When rhombohedral MoPt₇N₁₆ (space group R-3) is calculated with r2SCAN, the shear modulus μ is 169 GPa and the E-modulus is 426 GPa.
When Zr2PdGa3 (space group Cm) is calculated with r2SCAN, the shear modulus μ is 64 GPa and the E-modulus is 165 GPa.
We ran r²SCAN+rVV10 on kesterite copper cadmium tin selenide (space group I-4) and found that its shear modulus μ is 21 GPa and its E-modulus is 58 GPa.
We ran r2SCAN on Co2VGe (space group Fm-3m) and found that its shear modulus μ is 91 GPa and its E-modulus is 241 GPa.
When Re2Si (space group I4/mmm) is calculated with r2SCAN, the shear modulus μ is 167 GPa and the E-modulus is 431 GPa.
When orthorhombic SnTi₂PbO₆ (space group Amm2) is calculated with r2SCAN, the shear modulus μ is 44 GPa and the E-modulus is 111 GPa.
We ran r2SCAN on monoclinic Ti₆Ba₇O₁₉ (space group C2/m) and found that its shear modulus μ is 47 GPa and its E-modulus is 124 GPa.
When orthorhombic GaTb₃O₆ (space group Cmc2₁) is calculated with r2SCAN, the shear modulus μ is 68 GPa and the E-modulus is 178 GPa.